Task: estimate the r2SCAN+rVV10 on rev-vdW-DF2 geometries result for an ordered monolayer of the phosphonic acid C6H7O3P (R-PO(OH)2 → RPO3H* + ½ H2, R = phenyl) on bare ZrN(100) (remark: not checked against measurements; a small difference, which magnifies errors).
Answer: reaction energy per added molecule (on going from 3.18 to 3.82 per nm², negative if favourable) -4.8 eV and reaction energy per added molecule (on going from 3.82 to 4.77 per nm², negative if favourable) -4.5 eV

Task: estimate the rev-vdW-DF2 result for an ordered monolayer of the phosphonic acid C6H2F5O3P (R-PO(OH)2 → RPO3H* + H*, R = pentafluorophenyl, H* on a surface anion) on unmodified WO3(001) in the monoclinic phase (remark: not checked against measurements; a small difference, which magnifies errors; at one density or more, protons moved, so the layer isn't quite the equation's product).
Answer: reaction energy per added molecule (on going from 1.84 to 3.69 per nm², negative if favourable) -2.2 eV

Task: estimate the BEEF-vdW on rev-vdW-DF2 geometries result for an ordered monolayer of the thiol C12H10S (R-SH → RS* + ½ H2, R = biphenyl-4-yl) on unmodified aluminum (111) (remark: not checked against measurements; a thicker slab binds a little more weakly; a small difference, which magnifies errors).
Answer: reaction energy per added molecule (on going from 3.63 to 4.15 per nm², negative if favourable) -0.7 eV and reaction energy per added molecule (on going from 4.15 to 4.84 per nm², negative if favourable) 0.0 eV

Q: What does rev-vdW-DF2 give for an ordered monolayer of the amine C12H27N (R-NH2 → RNH2*, R = dodecyl) on clean wurtzite ZnO(10-10) (remark: not checked against measurements; a small difference, which magnifies errors)?
A: The reaction energy per added molecule (on going from 2.98 to 3.98 per nm², negative if favourable) is -1.8 eV and the reaction energy per added molecule (on going from 3.98 to 4.47 per nm², negative if favourable) is -1.6 eV.

Task: estimate the BEEF-vdW on rev-vdW-DF2 geometries result for an ordered monolayer of the phosphonic acid C10H6F17O3P (R-PO(OH)2 → RPO3H* + ½ H2, R = 1H,1H,2H,2H-perfluorodecyl) on unmodified nickel (111) (remark: not checked against measurements; a small difference, which magnifies errors).
Answer: reaction energy per added molecule (on going from 2.40 to 2.75 per nm², negative if favourable) -0.2 eV and reaction energy per added molecule (on going from 2.75 to 3.21 per nm², negative if favourable) -3.5 eV

Task: estimate the optB88-vdW on rev-vdW-DF2 geometries result for an ordered monolayer of the thiol C4H10S (R-SH → RS* + ½ H2, R = butyl) on clean (110) facet of NiAl (remark: not checked against measurements; a small difference, which magnifies errors).
Answer: reaction energy per added molecule (on going from 3.46 to 4.33 per nm², negative if favourable) -1.9 eV

Task: estimate the rev-vdW-DF2 result for an ordered monolayer of the thiol C6HF5S (R-SH → RS* + ½ H2, R = pentafluorophenyl) on unmodified copper (100) (remark: not checked against measurements; without the metal adatoms that real thiolates bind; a small difference, which magnifies errors).
Answer: reaction energy per added molecule (on going from 2.63 to 3.16 per nm², negative if favourable) -2.0 eV and reaction energy per added molecule (on going from 3.16 to 3.94 per nm², negative if favourable) -2.2 eV

Task: estimate the rev-vdW-DF2 result for an ordered monolayer of the sulfonic acid C18H38O3S (R-SO3H → RSO3* + ½ H2, R = octadecyl) on unmodified tungsten (110) (remark: not checked against measurements; a small difference, which magnifies errors).
Answer: reaction energy per added molecule (on going from 3.54 to 4.04 per nm², negative if favourable) -3.9 eV and reaction energy per added molecule (on going from 4.04 to 4.72 per nm², negative if favourable) -4.8 eV

Task: estimate the optB88-vdW on rev-vdW-DF2 geometries result for an ordered monolayer of the alkene C12H7F17 (C-H* + R-CH=CH2 → C-CH2CH2R*, R = 1H,1H,2H,2H-perfluorodecyl) on H-passivated diamond(111) surface, with every outermost C atom capped by one H (remark: not checked against measurements; a small difference, which magnifies errors).
Answer: reaction energy per added molecule (on going from 2.61 to 3.04 per nm², negative if favourable) -3.2 eV and reaction energy per added molecule (on going from 3.04 to 3.65 per nm², negative if favourable) -0.8 eV

Task: estimate the rev-vdW-DF2 result for an ordered monolayer of the carboxylic acid C12H25NO2 (R-COOH → RCOO* + H*, R = 11-aminoundecyl, H* on a surface anion) on clean rutile SnO2 (110) surface (remark: not checked against measurements; sensitive to the slab's thickness; a small difference, which magnifies errors; at one density or more, not every molecule is bonded to the surface; at one density or more, protons moved, so the layer isn't quite the equation's product).
Answer: reaction energy per added molecule (on going from 3.11 to 4.66 per nm², negative if favourable) -1.9 eV

Task: estimate the optB88-vdW on rev-vdW-DF2 geometries result for an ordered monolayer of the thiol C4H10S (R-SH → RS* + ½ H2, R = butyl) on clean (100) facet of TiC (remark: not checked against measurements; a small difference, which magnifies errors).
Answer: reaction energy per added molecule (on going from 3.57 to 4.29 per nm², negative if favourable) 0.1 eV and reaction energy per added molecule (on going from 4.29 to 5.36 per nm², negative if favourable) -1.1 eV

Task: estimate the BEEF-vdW on rev-vdW-DF2 geometries result for an ordered monolayer of the alkene C20H40 (Si-H* + R-CH=CH2 → Si-CH2CH2R*, R = octadecyl) on H-capped Si(110) (every first-layer Si bearing a single H) (remark: not checked against measurements; a small difference, which magnifies errors).
Answer: reaction energy per added molecule (on going from 3.19 to 4.79 per nm², negative if favourable) -1.9 eV

Q: What does optB88-vdW on rev-vdW-DF2 geometries give for an ordered monolayer of the thiol C10H5F17S (R-SH → RS* + H*, R = 1H,1H,2H,2H-perfluorodecyl, H* on a surface anion) on clean rutile GeO2 (110) surface (remark: not checked against measurements; sensitive to the slab's thickness; a small difference, which magnifies errors)?
A: The reaction energy per added molecule (on going from 2.24 to 2.80 per nm², negative if favourable) is -2.9 eV and the reaction energy per added molecule (on going from 2.80 to 3.74 per nm², negative if favourable) is -1.5 eV.

Task: estimate the rev-vdW-DF2 result for an ordered monolayer of the carboxylic acid C7H6O2 (R-COOH → RCOO* + ½ H2, R = phenyl) on bare WC(0001), ending in W (remark: not checked against measurements; a small difference, which magnifies errors; at one density or more, a carboxylate has bent over, and binds through its carbon too; at one density or more, a ring has leant over, and binds through its carbons).
Answer: reaction energy per added molecule (on going from 3.42 to 3.90 per nm², negative if favourable) -7.6 eV and reaction energy per added molecule (on going from 3.90 to 4.55 per nm², negative if favourable) 0.1 eV

Q: What does r2SCAN+rVV10 on rev-vdW-DF2 geometries give for an ordered monolayer of the carboxylic acid C7H6O2 (R-COOH → RCOO* + H*, R = phenyl, H* on a surface anion) on clean (10-10) facet of AlN (remark: not checked against measurements; a small difference, which magnifies errors)?
A: The reaction energy per added molecule (on going from 2.59 to 3.24 per nm², negative if favourable) is -5.3 eV and the reaction energy per added molecule (on going from 3.24 to 4.32 per nm², negative if favourable) is -2.9 eV.

Task: estimate the r2SCAN+rVV10 on rev-vdW-DF2 geometries result for an ordered monolayer of the thiol C2H6S (R-SH → RS* + H*, R = ethyl, H* on a surface anion) on clean (10-10) facet of GaN (remark: not checked against measurements; a small difference, which magnifies errors).
Answer: reaction energy per added molecule (on going from 2.43 to 3.04 per nm², negative if favourable) -3.2 eV and reaction energy per added molecule (on going from 3.04 to 4.06 per nm², negative if favourable) -2.9 eV

Q: What does optB88-vdW on rev-vdW-DF2 geometries give for an ordered monolayer of the aminosilane C8H21NSi (O-H* + R-SiMe2(NMe2) → O-SiMe2R* + HNMe2, R = butyl) on fully OH-capped 4H-SiC(0001) surface, one OH per topmost Si (remark: not checked against measurements; on the hexagonally stacked one of this polytype's two terraces; a small difference, which magnifies errors)?
A: The reaction energy per added molecule (on going from 2.04 to 2.44 per nm², negative if favourable) is 0.2 eV.

Q: What does optB88-vdW on rev-vdW-DF2 geometries give for an ordered monolayer of the thiol C10H5F17S (R-SH → RS* + H*, R = 1H,1H,2H,2H-perfluorodecyl, H* on a surface anion) on bare MgO(100) (remark: not checked against measurements; a small difference, which magnifies errors; at one density or more, protons moved, so the layer isn't quite the equation's product)?
A: The reaction energy per added molecule (on going from 2.84 to 3.25 per nm², negative if favourable) is -1.1 eV and the reaction energy per added molecule (on going from 3.25 to 3.79 per nm², negative if favourable) is -2.8 eV.

Task: estimate the optB88-vdW on rev-vdW-DF2 geometries result for an ordered monolayer of the thiol C12H26S (R-SH → RS* + ½ H2, R = dodecyl) on bare CoSi2(111), ending in a Si-Co-Si trilayer (remark: not checked against measurements; a small difference, which magnifies errors).
Answer: reaction energy per added molecule (on going from 3.28 to 4.10 per nm², negative if favourable) -2.5 eV and reaction energy per added molecule (on going from 4.10 to 5.47 per nm², negative if favourable) 1.6 eV

Task: estimate the BEEF-vdW on rev-vdW-DF2 geometries result for an ordered monolayer of the thiol C18H38S (R-SH → RS* + H*, R = octadecyl, H* on a surface anion) on clean hexagonal La2O3(0001) (remark: not checked against measurements; a small difference, which magnifies errors; at one density or more, includes a rearrangement of the surface).
Answer: reaction energy per added molecule (on going from 2.99 to 3.74 per nm², negative if favourable) -3.4 eV and reaction energy per added molecule (on going from 3.74 to 4.99 per nm², negative if favourable) 4.5 eV

Task: estimate the r2SCAN+rVV10 on rev-vdW-DF2 geometries result for an ordered monolayer of the phosphonic acid C6H6F9O3P (R-PO(OH)2 → RPO3H* + ½ H2, R = 1H,1H,2H,2H-perfluorohexyl) on unmodified platinum (111) (remark: not checked against measurements; a small difference, which magnifies errors).
Answer: reaction energy per added molecule (on going from 2.50 to 3.00 per nm², negative if favourable) -1.6 eV and reaction energy per added molecule (on going from 3.00 to 3.75 per nm², negative if favourable) -1.5 eV

Q: What does rev-vdW-DF2 give for an ordered monolayer of the thiol C6H6S (R-SH → RS* + H*, R = phenyl, H* on a surface anion) on bare tetragonal SrTiO3(001), TiO2-ended (remark: not checked against measurements; a small difference, which magnifies errors; at one density or more, not every molecule is bonded to the surface; at one density or more, protons moved, so the layer isn't quite the equation's product)?
A: The reaction energy per added molecule (on going from 3.30 to 4.95 per nm², negative if favourable) is -0.7 eV.

Task: estimate the optB88-vdW on rev-vdW-DF2 geometries result for an ordered monolayer of the alkyne C6H10 (Ge-H* + R-C≡CH → Ge-CH=CHR*, R = butyl) on H-capped Ge(111) (every first-layer Ge bearing a single H) (remark: not checked against measurements; a small difference, which magnifies errors).
Answer: reaction energy per added molecule (on going from 3.61 to 4.81 per nm², negative if favourable) -2.6 eV

Task: estimate the rev-vdW-DF2 result for an ordered monolayer of the thiol C12H10S (R-SH → RS* + H*, R = biphenyl-4-yl, H* on a surface anion) on clean rutile TiO2 (110) surface (remark: not checked against measurements; sensitive to the slab's thickness; a small difference, which magnifies errors).
Answer: reaction energy per added molecule (on going from 2.61 to 3.49 per nm², negative if favourable) -0.9 eV

Q: What does BEEF-vdW on rev-vdW-DF2 geometries give for an ordered monolayer of the amine C6H7N (R-NH2 → RNH2*, R = phenyl) on bare Re(0001) (remark: not checked against measurements; a small difference, which magnifies errors; at one density or more, not every molecule is bonded to the surface; at one density or more, a ring has leant over, and binds through its carbons)?
A: The reaction energy per added molecule (on going from 3.81 to 4.36 per nm², negative if favourable) is -1.3 eV.

Q: What does rev-vdW-DF2 give for an ordered monolayer of the thiol C6H6S (R-SH → RS* + ½ H2, R = phenyl) on unmodified niobium (110) (remark: not checked against measurements; a small difference, which magnifies errors; at one density or more, a ring has leant over, and binds through its carbons)?
A: The reaction energy per added molecule (on going from 3.72 to 4.34 per nm², negative if favourable) is -1.2 eV.

Task: estimate the r2SCAN+rVV10 on rev-vdW-DF2 geometries result for an ordered monolayer of the carboxylic acid C12H25NO2 (R-COOH → RCOO* + H*, R = 11-aminoundecyl, H* on a surface anion) on Al2O3(0001) (α phase, clean surface) (remark: not checked against measurements; a small difference, which magnifies errors).
Answer: reaction energy per added molecule (on going from 2.56 to 3.41 per nm², negative if favourable) -4.0 eV and reaction energy per added molecule (on going from 3.41 to 5.11 per nm², negative if favourable) -3.0 eV

Task: estimate the r2SCAN+rVV10 on rev-vdW-DF2 geometries result for an ordered monolayer of the thiol C12H26S (R-SH → RS* + ½ H2, R = dodecyl) on clean (001) surface of tetragonal, β-Mo2N-structured W2N (remark: not checked against measurements; the uncoated surface has a lower, rebuilt form; a small difference, which magnifies errors).
Answer: reaction energy per added molecule (on going from 3.64 to 5.46 per nm², negative if favourable) -3.3 eV

Task: estimate the rev-vdW-DF2 result for an ordered monolayer of the phosphonic acid C11H25O3P (R-PO(OH)2 → RPO3H* + ½ H2, R = undecyl) on unmodified gold (111) (remark: not checked against measurements; without the herringbone reconstruction; a small difference, which magnifies errors).
Answer: reaction energy per added molecule (on going from 3.43 to 3.92 per nm², negative if favourable) -1.2 eV and reaction energy per added molecule (on going from 3.92 to 4.58 per nm², negative if favourable) -1.6 eV

Q: What does BEEF-vdW on rev-vdW-DF2 geometries give for an ordered monolayer of the thiol C12H10S (R-SH → RS* + ½ H2, R = biphenyl-4-yl) on clean (110) facet of RuAl (remark: not checked against measurements; r2SCAN+rVV10's magnetism here may be an artefact; a small difference, which magnifies errors; at one density or more, a ring has leant over, and binds through its carbons)?
A: The reaction energy per added molecule (on going from 3.19 to 3.99 per nm², negative if favourable) is -2.4 eV.

Q: What does r2SCAN+rVV10 on rev-vdW-DF2 geometries give for an ordered monolayer of the carboxylic acid C5H10O2 (R-COOH → RCOO* + ½ H2, R = butyl) on bare β-Mo2N(001) (remark: not checked against measurements; r2SCAN+rVV10's magnetism here may be an artefact; the uncoated surface has a lower, rebuilt form; a small difference, which magnifies errors)?
A: The reaction energy per added molecule (on going from 3.69 to 5.54 per nm², negative if favourable) is -2.8 eV.

Task: estimate the rev-vdW-DF2 result for an ordered monolayer of the alkyne C12H5F17 (R-C≡CH → RCC* + ½ H2, R = 1H,1H,2H,2H-perfluorodecyl) on unmodified rhodium (111) (remark: not checked against measurements; a small difference, which magnifies errors).
Answer: reaction energy per added molecule (on going from 2.30 to 2.68 per nm², negative if favourable) -3.0 eV and reaction energy per added molecule (on going from 2.68 to 3.22 per nm², negative if favourable) -2.5 eV